* Cd6 S2 Se3 Te1 [Cm, monoclinic], As replacing Se (site 2 of 3), 1 in 9: r2SCAN substitution energy 2.1 eV
* Ge3 O14 Sc4 Si1 [R-3m, rhombohedral]: PBEsol onset of strong absorption (10 per μm) 4.591 eV, reflectance at 589 nm 14.96 %, refractive index at 589 nm 2.261, extinction coefficient at 589 nm 0.000, refractive index at 193 nm 2.393, extinction coefficient at 193 nm 1.252
* L10 VPt(101) surface, 19.8 Å film: r2SCAN+D3(BJ)-ATM computed band gap 0.0 eV
* Cu3 Ni3 Ti2(10-10) surface [R32, rhombohedral], 5.9 Å film: r2SCAN work function 4.4 eV
* Ag1 As3 Ca2 Cu4 [P-4m2, tetragonal], neutral As vacancy (4-fold site), 30-atom cell, from the pure elements: PET-MAD-S 1.6 (machine-learned potential) formation energy 2.3 eV
* Dy1 Ni1 Sb2 [P4/nmm, tetragonal]: PBEsol lattice constant a 4.300 Å, lattice constant c 9.243 Å
* δ′-Ti₂N, F replacing N, 1 in 10: SCAN+rVV10 density of states within about 0.4 eV of the Fermi level 0.513 states/eV per atom
* Ni2 Si2 Zr1 [I4/mmm, tetragonal], Zn replacing Ni, 1 in 10: mBEEF density of states within about 0.4 eV of the Fermi level 0.477 states/eV per atom
* Rh1 Ru1 Ti1 Zn1(110) surface [P4mm, tetragonal], 6.5 Å film: LDA work function 4.7 eV
* CSiO4 [P21], Ga substituting for C, 1 in 4: PBEsol net spin moment of the cell 1 μB, largest spin moment on one atom 0.217 μB
* Cu1 Eu1 Ga3(100) surface [I4mm, tetragonal], 4.2 Å film: r2SCAN (remark: not the ground state) spin polarisation near the Fermi level 27.80 %, largest spin moment on one atom 6.941 μB
* FePt2Pd2Ni3 [P2/m]: HSE06 volume 14 Å³ per atom
* Ru2AgCu3 [Amm2]: r2SCAN (remark: without LO-TO splitting) highest zone-center phonon 230 cm⁻¹
* Lu1 O12 Sr5 [Pm, monoclinic], far pair: PBEsol shortest distance between the two Lu atoms 4.189 Å
* Cu1 Ga1 La1 [P31m, trigonal], Mg replacing Cu (next to 3 Ga and 6 La), 1 in 18: HSE06 density of states within about 0.4 eV of the Fermi level 0.503 states/eV per atom
* ordered InAs₀.₅Sb₀.₅ [P4/nmm, tetragonal]: HISS (remark: doubtful) density of states within about 0.2 eV of the Fermi level 0.281 states/eV per atom
* Ba1 Ge3 Mg4 [P4/mmm, tetragonal]: LDA density of states within about 0.4 eV of the Fermi level 0.191 states/eV per atom
* Ba3FeO4 [R-3c], Ga substituting for Fe, 1 in 4: HSE06 (remark: doubtful) net spin moment of the cell 13 μB
* BaLaTe2 [R-3m], (11-20) surface, 11.6 Å film: r2SCAN computed band gap 0.0 eV
* Cu5 Si1 [P-62m, hexagonal]: PET-OMAD-S (machine-learned potential) volume 11 Å³ per atom
* Au6 Mg1 Pd1 [Fmmm, orthorhombic]: vdW-DF-C09 density of states within about 0.4 eV of the Fermi level 0.321 states/eV per atom
* Ge1 Si5 Sn6 [Pm, monoclinic]: r2SCAN density of states within about 0.4 eV of the Fermi level 0.054 states/eV per atom
* ordered ZnP₀.₅As₁.₅ [Cmc2₁, orthorhombic]: SG4 computed band gap 0.2 eV
* As1 Ga6 N2 P3 [P3m1, trigonal], Te replacing As, 1 in 4: r2SCAN (remark: doubtful) substitution energy 1.3 eV
* La2 Pd1 Rh3 Sn2 [P3m1, trigonal]: r2SCAN lattice constant a 4.555 Å, lattice constant c 9.528 Å
* Co3 Ir1 Si2 [Pmc2₁, orthorhombic], neutral Si vacancy (10-fold site), 24-atom cell: r2SCAN mean outward shift of the defect site's first shell of neighbours -0.070 Å, largest shift of a host atom 0.238 Å
* B4 Ga3 P7 [I-4m2, tetragonal]: PET-OMat-S (machine-learned potential) elastic constant C44 94.68 GPa, Poisson's ratio (Hill average) 0.217, Vickers hardness (empirical estimate) 12.08 GPa
* Co1 F6 Sn1(10-10) surface [R-3, rhombohedral], 6.0 Å film: HSE06 largest spin moment on one atom 2.697 μB
* Mo1 Nb2 S8 V1 [P-6m2, hexagonal], P replacing S (site 2 of 4), 1 in 24: HSE06+D3(BJ) density of states within about 0.4 eV of the Fermi level 0.200 states/eV per atom, spin polarisation near the Fermi level -36.64 %, largest spin moment on one atom 1.083 μB
* ordered MoSe₀.₅Te₁.₅ [P2/m, monoclinic], freestanding sheet, 1 layer: HSE06 electron effective mass 0.54 electron masses
* In1 Pt1 Th1 [P-62m, hexagonal]: PBEsol density of states within about 0.2 eV of the Fermi level 0.432 states/eV per atom, shear modulus (Hill average) 51.05 GPa, Young's modulus (Hill average) 135.3 GPa, elastic constant C11 185.6 GPa, elastic constant C12 75.76 GPa, elastic constant C13 114.2 GPa
* AgSbS2 [P2/c], (001) surface, 10.8 Å film: PBEsol electron affinity 4.2 eV